Within DFT (r2SCAN), the recoil ejection of SiF from the surface of Si(110), with one H on each top Si atom, then modified (H replaced by F: 9.6 per nm²) (kick along the outward normal to the group SiF as a whole, which has 3 Si-Si bonds to the surface and whose Si lies 1.34 Å below the highest atom, 1.25 nm² cell at 0 K) (remark: on a coarse k-mesh that may miss the band edges) is found to have a calculated band gap of the slab (before the kick) of 2.04 eV.

The recoil ejection of MgF from the surface of MgO(100) with each replaced O exchanged for 2 F, 11.4 per nm², starting from the bare surface (kick along the outward normal to the group MgF as a whole with ligands that it shared with its neighbours, which has 4 Mg-F and 1 F-Mg bonds to the surface and whose Mg lies 0.45 Å below the highest atom, 1.41 nm² cell at 0 K) was studied in DFT (r2SCAN) (remark: on a coarse k-mesh that may miss the band edges), where its calculated band gap of the slab (before the kick) equals 4.35 eV.

Within DFT (r2SCAN), the (111) surface of AlAs (F-43m) (19.7 Å slab, relaxed in the 1×1 cell, cut between atomic planes 2.46 Å apart, with Al outermost on one side and As on the other) (remark: may depend on the slab's thickness; on a k-mesh that may miss the band edges) is found to have a calculated band gap of the slab (with its surface states) of 0.00 eV.

Within DFT (r2SCAN), the (111) surface of InAs (F-43m) (21.2 Å slab, with a stepped cut in a cell of 8.64 × 8.64 Å at 60°) (remark: may depend on the slab's thickness; on a k-mesh that may miss the band edges) is found to have a calculated band gap of the slab (with its surface states) of 0.00 eV.